Calculated properties

Formula; Space group; System; Functional; Result
Mn4AgO8; R-3m, rhombohedral; +2.4% uniaxial strain along [11-20]; GGA-PBEsol; "lattice parameter a 5.671 angstrom; lattice parameter c 16.89 angstrom; density ρ 4.757 g/cm3; mean distance to the closest neighbouring atom 1.946 angstrom; shortest Ag–neighbor distance in the first coordination shell 2.439 angstrom; longest Ag–neighbour distance in the first coordination sphere 2.464 angstrom"
Mn2ErC2; C2/c, monoclinic; -; GGA-PBE; "lattice parameter a 7.858 angstrom; lattice parameter b 5.393 angstrom; lattice parameter c 6.450 angstrom; β angle of the conventional unit cell 123.0 degrees"